When S on As's site at the Ga core of the Lomer edge dislocation in GaAs (F-43m) (Burgers vector 1/2⟨110⟩, line along ⟨110⟩, glide plane (001), core structure: 5/7 ring, one defect per 16.0 Å of line) is calculated with r²SCAN (remark: the crystal between the cell's cores is strongly sheared), the nearest-neighbour distance of S in the bulk, charge state +1 is 2.49 angstrom and the Löwdin atomic charge on S in the bulk (q = +1) is -0.10 e.